DFT results

We ran DD-r2SCANH on Ti on the Zr site (TiZr) in Rb2Ag2ZrS2Se2 [C2] (1/4 substitution) and found that its calculated max. energy gap near EF is 3.543 eV and its calculated E_LUMO − E_HOMO is 3.543 eV. When a neutral Mg-on-Ba antisite defect (MgBa) in BaMgAgGa [R3m] (32-atom cell, μi = μi(pure element)) is calculated with r2SCAN meta-GGA, the formation energy E_f is 1.5 eV. We ran HSE06 hybrid DFT on Si substituting for Al (next to 8 Al and 4 Rh) in Rh2Al5 [P63/mmc] (1 in 20) (remark: doubtful: it includes the strain energy of another functional's geometry) and found that its energy of substitution is 0.9 eV. When Ba2ThCu2Se5 (010) [C2/m] (film thickness 4.2 Å) is calculated with GGA-PBEsol, the specific surface energy is 0.5 J m⁻². When a neutral missing Se atom (VSe) (site 2 of 5) in ordered GaSe0.625S0.375 [P3m1] (48-atom host supercell) is calculated with r2SCAN+D3(BJ), the mean radial displacement of the defect's first coordination shell (positive outward) is -0.353 Å and the greatest distance moved by any host atom is 0.358 Å. We ran HSE06 hybrid DFT on Co4Al3Si [R3] and found that its calculated energy gap is 0.0 eV. We ran TASK on P on the Se site (PSe) (next to 3 Ti) in TiSn2S2Se4 [P-3m1] (1/16 substitution) (remark: doubtful: the moment doesn't fit the electron count, so bands are partly filled on this k-mesh) and found that its calculated max. energy gap near EF is 0.354 eV and its calculated E_LUMO − E_HOMO is 0.000 eV. We ran HSE06 hybrid DFT on a neutral Pd vacancy (14-fold site) in Pd3Ni3Ag2Sn4 [P2/m] (24-atom cell) and found that its density of states N(E) averaged over approximately EF ± 0.4 eV is 0.276 states/eV per atom. We ran optPBE-vdW on a sheet of VSn3S3Se5 [Pm] (1 ML) and found that its E_vac − EF is 5.8 eV. When a sheet of Ge2SeTe [P21/m] (1 layer) is calculated with GW (G₀W₀@r2SCAN), the calculated energy gap is 0.9 eV. When LaZn4Ga2 [P2/m] is calculated with HSE06 hybrid DFT, the calculated energy gap is 0.0 eV. When ordered Zr0.4Ti0.6N (010) [Immm] (film thickness 6.6 Å) is calculated with SG4 (remark: doubtful), the density of states N(E) averaged over approximately EF ± 0.2 eV is 0.463 states/eV per atom. We ran GGA-PBEsol on Sc3HfCu2 (110) [P4/mmm] (film thickness 6.8 Å) and found that its density of states N(E) averaged over approximately EF ± 0.2 eV is 1.377 states/eV per atom. When Ir4Cu3O12 [Im-3] is calculated with r2SCAN meta-GGA, the density of states N(E) averaged over approximately EF ± 0.4 eV is 0.736 states/eV per atom. We ran N12-SX on the (11-20) surface of InAl3P2Sb2 [R3m] (8.4 Å film) and found that its calculated energy gap is 1.6 eV. We ran r2SCAN meta-GGA on MgScRhPd (110) [F-43m] (film thickness 8.9 Å) (remark: doubtful) and found that its density of states N(E) averaged over approximately EF ± 0.2 eV is 0.453 states/eV per atom. When Ti6FeCo [C2/m] is calculated with RPA@r2SCAN, the alloy formation enthalpy from the Immm parent compounds Ti3Fe and Ti3Co is 3.543 meV per atom. We ran r2SCAN meta-GGA on Co on the Si site (CoSi) (next to 4 Si) in ordered Si0.5Sn0.5 [I-4] (1/15 substitution) and found that its energy of substitution is 1.4 eV. We ran mBEEF on Al substituting for Zn (site 1 of 2) in CdHg3Zn2S6 [P3m1] (25% Al) and found that its calculated max. energy gap near EF is 0.294 eV and its calculated E_LUMO − E_HOMO is 0.000 eV. We ran HSE06 hybrid DFT on MgZnIn (11-20) [P-6m2] (film thickness 9.3 Å) (remark: doubtful: it includes the strain energy of another functional's geometry) and found that its specific surface energy is 0.6 J m⁻². When neutral interstitial Sn (Sn_{i}) in ordered Sn0.25Ge0.75 [R3m] (32-atom supercell, Ge-rich conditions) is calculated with DFT-LDA (remark: doubtful: it includes the strain energy of another functional's geometry), the formation energy E_f is 2.0 eV. We ran GGA-PBEsol on a (001) film of Co5Ni2 (~11 Å slab cut parallel to {210} of the cubic parent structure, with Fe occupying the outermost Co sites) and found that its magnetic moment is 1.5 μB/atom. When ordered AgAlSe1.5Te0.5 [C2] is calculated with DD-r2SCANH, the calculated max. energy gap near EF is 2.419 eV and the calculated E_LUMO − E_HOMO is 2.419 eV. We ran HSEsol on the (11-20) surface of VPdS2 [P-6m2] (4.6 Å film) and found that its density of states N(E) averaged over approximately EF ± 0.2 eV is 0.438 states/eV per atom.